Simulation summary

LaY5Ag4 intermetallic (space group P4/mmm)
functional: r2SCAN
number of 5d electrons per lanthanum atom in filled states: 2.5
E_F-referenced center of mass of the occupied La 5d partial DOS: -0.84 eV
number of 4f electrons per lanthanum atom in filled states: 0.1
E_F-referenced center of mass of the occupied La 4f partial DOS: -0.45 eV
number of 4d electrons per yttrium atom in filled states: 2.1
E_F-referenced center of mass of the occupied Y 4d partial DOS: -1.65 eV

PbBiO2(NO3) (space group Cm)
functional: r2SCAN+rVV10
number of 6s electrons per lead atom in filled states: 1.8
VBM-referenced center of mass of the occupied Pb 6s partial DOS: -5.36 eV
number of 6p electrons per lead atom in filled states: 1.0
VBM-referenced center of mass of the occupied Pb 6p partial DOS: -3.03 eV
number of 6s electrons per bismuth atom in filled states: 1.7
VBM-referenced center of mass of the occupied Bi 6s partial DOS: -8.41 eV

K2CoSi3O8 (space group P1)
functional: r2SCAN+U
number of 3p electrons per potassium atom in filled states: 6.0
VBM-referenced center of mass of the occupied K 3p partial DOS: -12.68 eV
number of 3d electrons per cobalt atom in filled states: 7.2
VBM-referenced center of mass of the occupied Co 3d partial DOS: -2.36 eV
number of 3p electrons per silicon atom in filled states: 0.9
VBM-referenced center of mass of the occupied Si 3p partial DOS: -5.78 eV

rubidium cerium yttrium selenide Rb3CeY3Se8 (space group R-3m)
functional: r2SCAN+rVV10
number of 4p electrons per selenium atom in filled states: 4.8
VBM-referenced center of mass of the occupied Se 4p partial DOS: -1.34 eV

cesium sodium palladium antimonide CsNaPdSb2 (space group Cmcm)
functional: r2SCAN+rVV10
number of 5p electrons per antimony atom in filled states: 3.8
VBM-referenced center of mass of the occupied Sb 5p partial DOS: -2.05 eV

NbO(PO4) (space group Cc)
functional: r2SCAN
number of 4d electrons per niobium atom in filled states: 2.5
VBM-referenced center of mass of the occupied Nb 4d partial DOS: -3.63 eV
number of 3p electrons per phosphorus atom in filled states: 1.0
VBM-referenced center of mass of the occupied P 3p partial DOS: -5.18 eV
number of 2p electrons per oxygen atom in filled states: 4.9
VBM-referenced center of mass of the occupied O 2p partial DOS: -2.58 eV

ScMgRhIn3 intermetallic (space group Pmma)
functional: r2SCAN
number of 5p electrons per indium atom in filled states: 2.4
E_F-referenced center of mass of the occupied In 5p partial DOS: -3.03 eV

cesium silver lead bromide CsAgPb2Br6 (space group R3)
functional: r2SCAN+rVV10
number of 6p electrons per lead atom in filled states: 1.4
number of 4p electrons per bromine atom in filled states: 5.5
VBM-referenced center of mass of the occupied Br 4p partial DOS: -2.00 eV

silver antimonide Ag5Sb3 (space group Cmmm)
functional: r2SCAN
number of 4d electrons per silver atom in filled states: 9.9
E_F-referenced center of mass of the occupied Ag 4d partial DOS: -5.00 eV
number of 5s electrons per antimony atom in filled states: 1.9
E_F-referenced center of mass of the occupied Sb 5s partial DOS: -9.24 eV
number of 5p electrons per antimony atom in filled states: 3.6
E_F-referenced center of mass of the occupied Sb 5p partial DOS: -3.45 eV

GaSn intermetallic (space group Cmcm)
functional: r2SCAN
number of 5p electrons per tin atom in filled states: 2.4
E_F-referenced center of mass of the occupied Sn 5p partial DOS: -3.21 eV

lanthanum platinum silicide La5Pt2Si2 (space group Cmce)
functional: r2SCAN
number of 5d electrons per lanthanum atom in filled states: 2.1
E_F-referenced center of mass of the occupied La 5d partial DOS: -2.13 eV
number of 4f electrons per lanthanum atom in filled states: 0.2
E_F-referenced center of mass of the occupied La 4f partial DOS: -1.89 eV
number of 5d electrons per platinum atom in filled states: 8.9
E_F-referenced center of mass of the occupied Pt 5d partial DOS: -3.45 eV

TiPtZn (space group P-62m)
functional: r2SCAN
number of 3d electrons per titanium atom in filled states: 3.0
E_F-referenced center of mass of the occupied Ti 3d partial DOS: -1.89 eV
number of 5d electrons per platinum atom in filled states: 9.0
E_F-referenced center of mass of the occupied Pt 5d partial DOS: -3.99 eV
number of 3d electrons per zinc atom in filled states: 9.9
E_F-referenced center of mass of the occupied Zn 3d partial DOS: -7.33 eV

bismuth rhodium telluride BiRh3Te5 (space group P2/m)
functional: r2SCAN
number of 5s electrons per tellurium atom in filled states: 1.8
E_F-referenced center of mass of the occupied Te 5s partial DOS: -12.32 eV
number of 5p electrons per tellurium atom in filled states: 4.0
E_F-referenced center of mass of the occupied Te 5p partial DOS: -4.19 eV

ruthenium aluminum germanide Ru2AlGe (space group P4/mmm)
functional: r2SCAN
number of 4p electrons per germanium atom in filled states: 2.5
E_F-referenced center of mass of the occupied Ge 4p partial DOS: -4.63 eV

C6H6BrN5 (space group P21)
functional: r2SCAN+rVV10
number of 4p electrons per bromine atom in filled states: 5.7
VBM-referenced center of mass of the occupied Br 4p partial DOS: -0.41 eV

SrFe2AsP (space group I4mm)
functional: r2SCAN
number of 3p electrons per phosphorus atom in filled states: 4.3
E_F-referenced center of mass of the occupied P 3p partial DOS: -3.87 eV